Computed values

Calculations on a rutile-type GeO2(110) slab with 0.9 HF per nm² adsorbed on its originally bare surface (1.07 nm^2 surface supercell) with r²SCAN+rVV10 (remark: from a provisional projection; sensitive to the slab's thickness) yield a baseline mean ICOHP per surviving O–Ge back bond, prior to modification, surface O that goes on to bond 1 added H of -7.64 eV and a final-state average ICOHP of the unbroken back bonds to Ge of surface O atoms having 1 added H neighbours of -5.12 eV.

With r²SCAN+rVV10, we obtain for Ag(111) + 4.6 N/nm² (adsorbed on the bare surface) (0.86 nm^2 surface supercell) (remark: a rebuilt layer, which a real surface needn't reach) a broken back-bond count per simulation cell of 14.

Calculations on Zn on Si's site next to interstitial F in diamond cubic Si [Fd-3m] (in its lowest form at each charge) with HSE06 (remark: the spin is unsure; it may have changed its form; a charge isn't stable at this strain) yield a ΔE_f at -2% biaxial strain in the (001) plane, lowest-energy defect orientation, q = +1, E_F = E_VBM of 280 meV and a ΔE_f at +2% biaxial strain in the (001) plane, lowest-energy defect orientation, q = +1, E_F = E_VBM of -138 meV.

With transition-state theory on PBEsol with r²SCAN+rVV10's prefactor, we obtain for a Pd adatom on Cu(100) (remark: the same calculation in r2SCAN+rVV10 missed its lab check on barriers) a hopping rate per path in the easiest direction at 25 °C of 0.41 s⁻¹, a hopping rate per path in the easiest direction at 100 °C of 160 s⁻¹, a hopping rate per path in the easiest direction at 250 °C of 140000 s⁻¹ and a hopping rate per path in the easiest direction at 400 °C of 6.1e+06 s⁻¹.